beta-MoSi2: theory against experiment

Density
- calculated, hybrid DFT (HSE06): 6.395 g/cm³
- calculated, DFT (r2SCAN): 6.33 g/cm³
- calculated, r2SCAN+rVV10: 6.36 g/cm³
- calculated, DFT (PBEsol): 6.359 g/cm³
- calculated, DFT (PBE): 6.219 g/cm³
- calculated, DFT (LDA): 6.47 g/cm³
- expt.: 6.32 g/cm³ (β, CrSi2 type)
- expt.: 6.29 g/cm³ (C40, hexagonal, X-ray)

Lattice constant c
- calculated, DFT (PBE): 6.61 Å
- calculated, hybrid DFT (HSE06): 6.547 Å
- calculated, DFT (PBEsol): 6.569 Å
- calculated, DFT (r2SCAN): 6.578 Å
- calculated, DFT (LDA): 6.531 Å
- expt.: 6.56 Å (CrSi2 type, low-temperature phase)
- expt.: 6.55 Å (β, CrSi2 type)

Lattice constant a
- calculated, DFT (PBE): 4.614 Å
- calculated, DFT (LDA): 4.551 Å
- calculated, DFT (r2SCAN): 4.586 Å
- calculated, DFT (PBEsol): 4.576 Å
- calculated, hybrid DFT (HSE06): 4.57 Å
- expt.: 4.605 Å (CrSi2 type (C40), high-temperature)
- expt.: 4.59 Å (β, hexagonal)
- expt.: 4.642 Å (hexagonal C40, metastable phase)